Ba2Br2CN2 (C2/m, No. 12), Va(Ba)^0 defect, 28-atom cell, chemical potentials of the pure elements
functional: vdW-DF
remark: doubtful: it includes the strain energy of another functional's geometry
formation energy: 8.30 eV

AgCo4Hf (F-43m, No. 216), Cu(Ag) defect, 1 out of 4
functional: PBEsol+DMFT
largest lasting moment of a d shell in the paramagnet: 0.628 μB
largest instantaneous moment of a d shell: 1.544 μB

Ni2W (P6/mmm, No. 191), (10-10) surface plane, film 3.5 angstroms in thickness
functional: HISS
net magnetic moment: 0.73 μB/atom

In3Ga3AlP7 (R3m), Cd substituting for In (site 3 of 3), 1 in 9
functional: MACE-MPA-0 (machine-learned potential)
substitution energy: 0.34 eV

AgAl7 (R-3m)
functional: DFT-r2SCAN
lattice constant a: 2.848 Å
lattice constant c: 54.97 Å
density: 3.829 g/cm³
mean distance to the nearest neighbour: 2.818 Å
shortest distance between two atoms: 2.817 Å

AsAuTe (C2/m, No. 12), (001) surface plane, film 13.1 angstroms in thickness
functional: DFT-r2SCAN
work function: 4.62 eV

Bi3Sb2Te2 (C2/m, No. 12), (100) surface plane, film 14.4 angstroms in thickness
functional: DFT (LDA)
work function: 4.00 eV

FeRuScTa (F-43m, No. 216), (110) surface plane, film 4.4 angstroms in thickness
functional: DFT-PBEsol
mean distance to the nearest neighbour: 2.480 Å
distance between the film's outermost nuclei: 2.754 Å
shortest distance between two atoms: 2.405 Å

TaWSSe3 (Cm), V substituting for Ta (next to 1 S and 5 Se), 1 in 4
functional: HSE12
net spin moment of the cell: 1.958 μB
largest spin moment on one atom: 1.870 μB

S2SiSnTe2 (P21, No. 4)
functional: HSE06+D3(BJ)
computed band gap: 2.18 eV

BeGeMgP4Pb (I-4, No. 82)
functional: SG4
computed band gap: 0.36 eV

BaGa2In2O10Sr3 (P1, No. 1)
functional: DFT-HSE06
computed band gap: 3.07 eV

Mo2STe7W2 (P1, No. 1)
functional: DFT-r2SCAN
computed widest gap near the Fermi level: 0.677 eV
computed gap between filled and empty levels: 0.677 eV

AgAl3Cu (I4mm, No. 107), Cu(Ag)^0 defect, 45-atom cell, chemical potentials of the pure elements
functional: MACE-MPA-0 (machine-learned potential)
formation energy: -0.06 eV

ZrTaC2 (P4/nmm)
functional: vdW-DF-cx
remark: doubtful: it includes the strain energy of another functional's geometry
formation energy: -0.89 eV/atom

AlIn7PSb7 (Pm, No. 6), Hg(In) defect (site 6 of 7), with 14.3% mercury
functional: vdW-DF-cx
density of states within about 0.4 eV of the Fermi level: 0.387 states/eV per atom

CaGe2PdPt (I-4m2, No. 119), (100) surface plane, film 8.6 angstroms in thickness
functional: r2SCAN+SOC
computed band gap: 0.00 eV

Co3Ni5 (P2/m, No. 10)
functional: DFT-r2SCAN
density of states within about 0.4 eV of the Fermi level: 0.925 states/eV per atom
spin polarisation near the Fermi level: -70.90 %
largest spin moment on one atom: 2.006 μB

TlCuZrSe3 (Cmcm), (110) surface, 11.0 Å film
functional: DFT (LDA)
remark: doubtful: it includes the strain energy of another functional's geometry
surface energy: 0.57 J/m2

As2O6Sr (P63/mcm, No. 193), (10-11) surface plane, film 3.9 angstroms in thickness
functional: DFT-HSE06
surface energy: 0.61 J/m2

FeMgPd6 (P4/mmm, No. 123), In(Mg) defect, 1 out of 4
functional: DFT-r2SCAN
density of states within about 0.4 eV of the Fermi level: 0.718 states/eV per atom
spin polarisation near the Fermi level: -20.53 %
net spin moment of the cell: 18.71 μB
largest spin moment on one atom: 3.561 μB

Cu3Pd7 (C2/m, No. 12), H(i)^0 defect, 30-site supercell, μ_Pd at the Pd-rich limit
functional: DFT-PBEsol
formation energy: -0.23 eV

AgBPdPt (R3m, No. 160), (11-20) surface plane, film 9.2 angstroms in thickness
functional: DFT-r2SCAN
work function: 4.61 eV

Br3Cs (Pnma, No. 62), (010) surface plane, film 16.4 angstroms in thickness
functional: DFT-r2SCAN
ionization energy: 6.26 eV